Computed values

At the rVV10 level, HfVS$_2$Se$_2$ (C2/m) shows a unit-cell edge length a of 13.37 Å, a lattice constant b of 3.558 Å, a c lattice constant of 6.190 Å, a crystallographic density D$_x$ of 5.727 g/cm3, a mean NN distance of 2.499 Å and an angle between the a and c axes of the conventional cell of 117.2 °.

According to HSE12s, the (100) face of SrMgGaGe$_2$ (I-4m2) (t$_{film}$ = 8.6 Å) has a N(E) within ~0.2 eV of E$_F$ of 0.372 states/eV per atom.

According to DFT (r2SCAN), the point defect $\mathrm{Li_{Cu}}$ (site 2 of 2) in beta-Cu$_3$V$_2$O$_8$ (on 1 of 6 sublattice sites) (remark: not the ground state) has a unit-cell edge length a of 6.209 Å, a lattice constant b of 7.913 Å, a c lattice constant of 6.404 Å, a mean dopant-site bond length (CN = 4) of 2.030 Å and a relative change in mean atomic volume of -0.943 %.

According to DFT (r2SCAN), the neutral point defect $\mathrm{V_{Rh}}$ in Zr$_3$Fe$_2$Rh (P4/mmm) (24-atom supercell, referenced to the pure elements) has a formation energy of 2.45 eV.

At the hybrid DFT (HSE06) level, the (100) face of Ti$_2$VC$_3$ (I4/mmm) (t$_{film}$ = 4.5 Å) shows an E$_{vac}$ − E$_F$ of 4.10 eV.

According to DFT (r2SCAN), a sheet of Sn2Pt2SSe7 (Cm) (1 layer) (remark: doubtful) has an electron affinity χ of 4.76 eV.

At the SevenNet-0+D3(BJ) (machine-learned potential) level, GaVO$_4$ (Pnc2) shows a shear modulus (VRH average) of 50.51 GPa, a VRH-averaged elastic modulus E of 137.7 GPa and a polycrystalline Poisson's ratio ν (Hill average) of 0.363.

According to DFT (PBEsol), Ca$_2$BiAs (P4/mmm) has a N(E) within ~0.4 eV of E$_F$ of 0.416 states/eV per atom.

According to DFT (r2SCAN), the point defect $\mathrm{Pb_{Bi}}$ (3-fold site) in Bi$_4$As$_3$ (R-3m) (on 1 of 16 sublattice sites) has a unit-cell edge length a of 4.167 Å, a c lattice constant of 39.22 Å, a mean dopant-site bond length (CN = 3) of 2.903 Å and a relative change in mean atomic volume of 0.421 %.

According to DD-RSH-CAM, the neutral point defect $\mathrm{V_{O}}$ (site 3 of 5) in stillwellite-type LaBSiO$_5$ (P3$_1$) (supercell of 24 atoms) has a calculated maximum gap around the Fermi energy of 6.658 eV and a calculated HOMO-LUMO energy gap ΔE$_{HL}$ of 6.658 eV.

At the HSEsol+SOC level, Bi$_2$VSbO$_8$ (I-4) shows a hole conductivity effective mass (directional harmonic mean) of 1.192 m_0, a shear modulus (VRH average) of 27.79 GPa, a VRH-averaged elastic modulus E of 78.30 GPa, a highest Γ-point phonon frequency of the simulation cell of 835.9 cm^-1, a polycrystalline Poisson's ratio ν (Hill average) of 0.409 and a longitudinal wave velocity of the polycrystalline aggregate of 4.822 km s⁻¹.

At the DFT (PBEsol) level, the (001) face of CrCoP (Pnma) (t$_{film}$ = 13.1 Å) shows an E$_{vac}$ − E$_F$ of 4.41 eV.

According to DFT-LDA, ZrNbSe$_3$Te (Pm) (remark: doubtful: it includes the strain energy of another functional's geometry) has a ΔH$_f$ of -0.99 eV/atom.

At the BLYP level, the (010) face of Cd$_4$HgS$_3$Te$_2$ (Cm) (t$_{film}$ = 6.5 Å) shows an IP of 5.04 eV.

At the r²SCAN+rVV10 level, the (101) face of Fe$_5$Co$_4$Pd (P4/m) (t$_{film}$ = 10.4 Å) shows an E$_{vac}$ − E$_F$ of 4.21 eV.

At the DFT (PBEsol) level, Mn2Fe4CoNi2Pd3 (Pmm2) shows a N(E) within ~0.4 eV of E$_F$ of 0.957 states/eV per atom, a near-E$_F$ spin polarization of -37.88 %, a maximum local spin moment of 3.482 μB and a Mn$_2$Fe$_4$CoNi$_5$–Mn$_2$Fe$_4$CoPd$_5$ mixing energy (Pmm2 endmembers as reference) of 27.31 meV atom⁻¹.

At the hybrid DFT (HSE06) level, Pt substituting for Fe in ZrTiFe2Ir2Al2 (P-4m2) (1 in 8) shows a calculated HOMO-LUMO energy gap ΔE$_{HL}$ of 0.000 eV, a total spin magnetic moment of the cell of 2 μB and a maximum local spin moment of 1.613 μB.

According to hybrid DFT (HSE06), the (110) face of MgFe$_4$Rh$_5$ (P4/mmm) (t$_{film}$ = 4.2 Å) has a N(E) within ~0.2 eV of E$_F$ of 0.356 states/eV per atom, a near-E$_F$ spin polarization of -37.63 % and a maximum local spin moment of 3.654 μB.

At the DFT-LDA level, the (101) face of ScCuOS (P4/nmm) (t$_{film}$ = 13.2 Å) (remark: doubtful: the cells may differ in a second way, such as a distortion that only some of them made, so their differences needn't come from the stated change) shows a surface energy of 0.74 J/m².

According to DFT (PBEsol), the (10-10) face of Sr$_2$Au$_3$Al$_6$ (P-62m) (t$_{film}$ = 6.9 Å) (remark: doubtful) has a N(E) within ~0.2 eV of E$_F$ of 0.616 states/eV per atom.

According to hybrid DFT (HSE06), the (001) face of Pb$_2$O$_3$ (P2$_1$/c) (t$_{film}$ = 7.2 Å) has a calculated energy band gap of 2.00 eV.

At the HISS level, the point defect $\mathrm{Rh_{Co}}$ (site 3 of 3) in Co$_3$PtAl$_4$ (P4/mmm) (on 1 of 12 sublattice sites) shows a N(E) within ~0.4 eV of E$_F$ of 0.210 states/eV per atom.

At the DFT (PBEsol) level, Cu$_8$Te$_3$SeS$_4$ (P1) shows a mean atomic volume of 19.1 Å3/atom.

At the DFT (PBEsol) level, the (10-10) surface of MgPdGa (P-62m) (14.9 Å film) shows a surface energy of 1.21 J/m².

According to r²SCAN+SOC, the (100) face of CaRuRhC$_2$ (I-4m2) (t$_{film}$ = 3.7 Å) (remark: doubtful) has an E$_{vac}$ − E$_F$ of 4.70 eV.

At the hybrid DFT (HSE06) level, the (110) face of RuCo$_2$Al$_3$ (P4/mmm) (t$_{film}$ = 8.2 Å) (remark: doubtful: the cells may be in different spin or electronic states, so their differences needn't come from the stated change) shows an E$_{vac}$ − E$_F$ of 4.67 eV.

According to PBEsol+DMFT, CrHfAs$_2$ (P-3m1) has a max. long-lived d moment (PM state) of 3.264 μB and a max. d-shell μ$_{inst}$ of 3.520 μB.

At the hybrid DFT (HSE06) level, Bi substituting for Nb in Sr2AlNbO6 (Fm-3m) (1 in 4) shows a calculated maximum gap around the Fermi energy of 3.769 eV and a calculated HOMO-LUMO energy gap ΔE$_{HL}$ of 3.769 eV.

According to r²SCAN+SOC, the (110) face of Ca$_2$LaY (P4mm) (t$_{film}$ = 7.9 Å) has a N(E) within ~0.2 eV of E$_F$ of 1.264 states/eV per atom.

At the vdW-DF2 level, Cu3Si (Pmmn) shows a N(E) within ~0.4 eV of E$_F$ of 0.262 states/eV per atom.

According to PET-OMat-S (machine-learned potential), ZnIn$_2$Se$_3$S (Cm) has a mean atomic volume of 27.5 Å3/atom.

According to PET-OMAD-S+D3(BJ) (machine-learned potential), the neutral point defect $\mathrm{V_{Ga}}$ (site 1 of 3) in In$_3$Ga$_3$Se$_5$Te (P3m1) (48-atom supercell, referenced to the pure elements) has a formation energy of 1.65 eV.